DFT results

Within DD-r²SCAN, a complex of silicon-site zirconium and silicon-site aluminum in alpha-quartz SiO2 (P3_221, No. 154) (net spin 1 μB at charge 0 and 0 μB at charge -1) (remark: the pair isn't bound at some charges) is found to have a mass-weighted displacement ΔQ between charge states 0 and -1 of 3.34 amu^½ Å and a largest atom displacement on changing charge state, 0/-1 of 0.36 Å.

Yttrium-site hafnium in cubic Y2O3 (Ia-3, No. 206) (on the Y site with 6 O neighbours at a mean 2.28 Å, net spin 1 μB at charge 0 and 0 μB at charge -1, in a metastable form at charge 0) was studied in HSE06, where its mass-weighted displacement ΔQ between charge states 0 and -1 equals 4.64 amu^½ Å and its largest atom displacement on changing charge state, 0/-1 equals 0.35 Å.

Within r²SCAN, cadmium-site osmium in zinc blende CdTe (net spin 1 μB at charge +1 and 2 μB at charge 0) (remark: the spin is unsure) is found to have a mass-weighted displacement ΔQ between charge states +1 and 0 of 7.38 amu^½ Å and a largest atom displacement on changing charge state, +1/0 of 0.20 Å.

interstitial H near the interface of amorphous Al2O3 on SnO(001) (4.9 Å into the amorphous Al2O3 from interface 2, bonded to 1 O at charge +1, bonded to 2 Al at charge -1) was studied in HSE06+D3(BJ) (remark: one site in one model; one charge is only metastable; its depth differs with its charge; this method missed its lab check; includes rebonding), where its mass-weighted displacement ΔQ between charge states 0 and -1 equals 8.9 amu^½ Å.

A missing silicon atom in zircon (ZrSiO4) (net spin 2 μB at charge 0 and 1 μB at charge -1) was studied in DD-r²SCAN (remark: the same atoms are lower as another defect), where its mass-weighted displacement ΔQ between charge states 0 and -1 equals 2.63 amu^½ Å and its largest atom displacement on changing charge state, 0/-1 equals 0.34 Å.

A complex of a selenium substitutional and a nitrogen substitutional in c-Si (net spin 0 μB at charge +1 and 1 μB at charge 0) was studied in r²SCAN (remark: depends on the cell's size), where its mass-weighted displacement ΔQ between charge states +1 and 0 equals 0.47 amu^½ Å and its largest atom displacement on changing charge state, +1/0 equals 0.02 Å.

Zirconium-site nickel in monoclinic ZrO2 (P2_1/c, No. 14) (net spin 2 μB at charge +2 and 1 μB at charge +1, in a metastable form at charge +2) was studied in HSE06 (remark: the same atoms are lower as another defect), where its mass-weighted displacement ΔQ between charge states +2 and +1 equals 2.56 amu^½ Å and its largest atom displacement on changing charge state, +2/+1 equals 0.16 Å.

Zinc-site molybdenum in B4 ZnO (net spin 0 μB at charge +4 and 1 μB at charge +3) was studied in HSE06 (remark: an unsure charge correction), where its mass-weighted displacement ΔQ between charge states +4 and +3 equals 3.44 amu^½ Å and its largest atom displacement on changing charge state, +4/+3 equals 0.16 Å.

Within r²SCAN, germanium-site gold in tetragonal GeO2 (net spin 0 μB at charge +1 and 1 μB at charge 0, in a metastable form at charge 0) is found to have a mass-weighted displacement ΔQ between charge states +1 and 0 of 1.34 amu^½ Å and a largest atom displacement on changing charge state, +1/0 of 0.14 Å.

Within HISS, a platinum interstitial defect in α-Al2O3 (net spin 0 μB at charge 0 and 1 μB at charge -1, in a metastable form at charge 0) (remark: one charge is never the lowest (negative U)) is found to have a mass-weighted displacement ΔQ between charge states 0 and -1 of 7.74 amu^½ Å and a largest atom displacement on changing charge state, 0/-1 of 0.65 Å.

Within r²SCAN, a complex of silicon-site phosphorus and carbon-site phosphorus in 4H-SiC (on the hexagonal site of C and the quasi-cubic site of Si, net spin 0 μB at charge +2 and 1 μB at charge +1) (remark: one charge is never the lowest (negative U); the pair isn't bound at some charges) is found to have a mass-weighted displacement ΔQ between charge states +2 and +1 of 1.38 amu^½ Å and a largest atom displacement on changing charge state, +2/+1 of 0.20 Å.

Within r²SCAN, a complex of indium-site tungsten and oxygen-site fluorine in InGaZnO4 (P2/m, No. 10) (with its cations ordered, on the In site with 6 O neighbours at a mean 2.19 Å and the O site with 1 Ga + 3 In neighbours at a mean 2.15 Å, net spin 1 μB at charge +3 and 2 μB at charge +2) (remark: the pair isn't bound at some charges) is found to have a mass-weighted displacement ΔQ between charge states +3 and +2 of 3.74 amu^½ Å and a largest atom displacement on changing charge state, +3/+2 of 0.31 Å.

A complex of a hydrogen interstitial defect and silicon-site germanium in beta-Si3N4 (P6_3/m, No. 176) (net spin 1 μB at charge 0 and 0 μB at charge -1) was studied in r²SCAN (remark: it has rearranged away from the named sites; one charge is never the lowest (negative U)), where its mass-weighted displacement ΔQ between charge states 0 and -1 equals 2.45 amu^½ Å and its largest atom displacement on changing charge state, 0/-1 equals 0.27 Å.

Within r²SCAN, oxygen-site fluorine in HfSiO4 (I4_1/amd, No. 141) (net spin 0 μB at charge +1 and 1 μB at charge 0) (remark: one charge is never the lowest (negative U)) is found to have a mass-weighted displacement ΔQ between charge states +1 and 0 of 4.82 amu^½ Å and a largest atom displacement on changing charge state, +1/0 of 0.70 Å.

Within HISS, a complex of a missing aluminum atom and aluminum-site gallium in wurtzite AlN (P6_3mc, No. 186) (net spin 2 μB at charge -1 and 1 μB at charge -2) is found to have a mass-weighted displacement ΔQ between charge states -1 and -2 of 1.26 amu^½ Å and a largest atom displacement on changing charge state, -1/-2 of 0.12 Å.

A platinum substitutional in C (Fd-3m, No. 227) (net spin 1 μB at charge +1 and 0 μB at charge 0) was studied in r²SCAN (remark: the spin is unsure), where its mass-weighted displacement ΔQ between charge states +1 and 0 equals 2.53 amu^½ Å and its largest atom displacement on changing charge state, +1/0 equals 0.16 Å.

Within r²SCAN, a complex of oxygen-site nitrogen and oxygen-site nitrogen in monoclinic HfO2 (P2_1/c, No. 14) (on the O site with 3 Hf neighbours at a mean 2.08 Å and the O site with 3 Hf neighbours at a mean 2.08 Å, net spin 1 μB at charge +3 and 2 μB at charge +2, in a metastable form at charge +2) (remark: it has rearranged away from the named sites) is found to have a mass-weighted displacement ΔQ between charge states +3 and +2 of 2.81 amu^½ Å and a largest atom displacement on changing charge state, +3/+2 of 0.33 Å.

Within HSE06, the C_Si defect near the polar-face SiO2/4H-SiC interface (2.3 Å into the amorphous SiO2 from interface 2, the C face, (000-1), of 4H-SiC against SiO2, at a site bonded to 4 O) (remark: one site in one model; includes a wider rearrangement of the stack; involves a charge that breaks a bond of the interface's own; not converged with the cell's size; this method missed its lab check; includes rebonding) is found to have a mass-weighted displacement ΔQ between charge states 0 and -2 of 21.6 amu^½ Å.

Within DD-r²SCAN, a complex of a nitrogen substitutional and an aluminum substitutional in diamond-cubic Ge (net spin 0 μB at charge 0 and 1 μB at charge -1) (remark: one charge is never the lowest (negative U)) is found to have a mass-weighted displacement ΔQ between charge states 0 and -1 of 5.24 amu^½ Å and a largest atom displacement on changing charge state, 0/-1 of 0.53 Å.

Within HSE06, an O-vacancy defect close to the Al2O3 (amorphous)/ZnO(11-20) heterointerface (3.8 Å into the ZnO from interface 1, at a site bonded to 4 Zn) (remark: one site in one model; this method missed its lab check; includes rebonding) is found to have a mass-weighted displacement ΔQ between charge states +2 and 0 of 12.7 amu^½ Å.

A complex of a missing gallium atom and gallium-site zinc in α-GaN (net spin 2 μB at charge -2 and 1 μB at charge -3, in a metastable form at charge -3) was studied in DD-r²SCAN (remark: the pair isn't bound at some charges), where its mass-weighted displacement ΔQ between charge states -2 and -3 equals 1.70 amu^½ Å and its largest atom displacement on changing charge state, -2/-3 equals 0.11 Å.

Within DD-r²SCAN, a hydrogen interstitial defect in cubic Sc2O3 (net spin 0 μB at charge +1 and 1 μB at charge 0) (remark: one charge is never the lowest (negative U)) is found to have a mass-weighted displacement ΔQ between charge states +1 and 0 of 2.83 amu^½ Å and a largest atom displacement on changing charge state, +1/0 of 1.84 Å.

Within HISS, titanium-site cobalt in rutile TiO2 (P4_2/mnm, No. 136) (net spin 4 μB at charge -1 and 3 μB at charge -2) (remark: the spin is unsure; depends on the cell's size) is found to have a mass-weighted displacement ΔQ between charge states -1 and -2 of 1.06 amu^½ Å and a largest atom displacement on changing charge state, -1/-2 of 0.08 Å.

A nitrogen self-interstitial in BN (F-43m, No. 216) (net spin 2 μB at charge +1 and 1 μB at charge 0) was studied in r²SCAN, where its mass-weighted displacement ΔQ between charge states +1 and 0 equals 0.66 amu^½ Å and its largest atom displacement on changing charge state, +1/0 equals 0.07 Å.